With rev-vdW-DF2, we obtain for the reaction MoO2F2* → MoO2F* + F* on Mo(110) precovered with 10.7 O per nm² (1.12 nm² cell) (remark: this method missed its lab check on clean surfaces' barriers; the layer rearranges into a higher form than its reference, and a lower one may exist; the layer has a lower arrangement that the search missed) an energy barrier for the surface reaction from the adsorbed initial state of 0.21 eV.